{"formula": "Ga2Sc3InN6", "sg": "Cm", "xc": "GGA-PBEsol", "volume per atom [Å³ per atom]": 10.9}
{"formula": "ε-tantalum(III) nitride", "sg": "#189", "case": "(10-11) face, 4.9 Å thin film", "xc": "GGA-PBEsol", "surface energy per unit area [J m⁻²]": 2.60}